When ordered AlP0.5Sb0.5 [P3m1] is calculated with WC, the formation energy per atom is -0.3 eV/atom.
When Ga2NbSc [P4/mmm] is calculated with PBEsol, the formation energy per atom is -0.4 eV/atom.